First-principles data

## monoclinic gold copper indium oxide AuCuIn2O4 (C2/m, #12)
GGA-PBEsol results
shortest interatomic distance d_min: 1.860 angstrom

## monoclinic hafnium zirconium silicide HfZrSi2 (P21/m, #11)
GGA-PBE results
shortest interatomic distance d_min: 2.476 angstrom

## As2STe2 (Cm)
GGA-PBEsol results
shortest interatomic distance d_min: 2.273 angstrom

## monoclinic intermetallic Co2Al3 (C2/m, #12)
GGA-PBEsol results
shortest interatomic distance d_min: 2.372 angstrom

## monoclinic barium selenite (P21/m, #11)
GGA-PBEsol results
shortest interatomic distance d_min: 1.719 angstrom

## monoclinic Cd2As3I (C2/c, #15)
GGA-PBEsol results
shortest interatomic distance d_min: 2.426 angstrom

## monoclinic hafnium titanate (P2/c, #13)
GGA-PBEsol results
shortest interatomic distance d_min: 1.917 angstrom

## monoclinic Co2GeS2Se (P21, #4)
GGA-PBEsol results
shortest interatomic distance d_min: 2.169 angstrom

## monoclinic intermetallic Fe3PtNi2 (C2/m, #12)
GGA-PBEsol results
shortest interatomic distance d_min: 2.470 angstrom

## monoclinic Na2BiSbO4 (C2, #5)
GGA-PBE results
shortest interatomic distance d_min: 1.995 angstrom

## monoclinic intermetallic AgAl4 (C2/m, #12)
GGA-PBEsol results
shortest interatomic distance d_min: 2.801 angstrom

## monoclinic ruthenium palladium silicide RuPdSi2 (P21, #4)
GGA-PBEsol results
shortest interatomic distance d_min: 2.428 angstrom

## monoclinic intermetallic Mn2IrPt (C2/m, #12)
GGA-PBEsol results
remark: not the ground state
shortest interatomic distance d_min: 2.561 angstrom

## monoclinic Ti2CSi (P21/m, #11)
GGA-PBE results
shortest interatomic distance d_min: 2.092 angstrom

## monoclinic intermetallic PtNiCu2 (Cm, #8)
GGA-PBEsol results
shortest interatomic distance d_min: 2.532 angstrom

## monoclinic PtPdSe2S2 (P21/c, #14)
DFT-LDA results
shortest interatomic distance d_min: 2.141 angstrom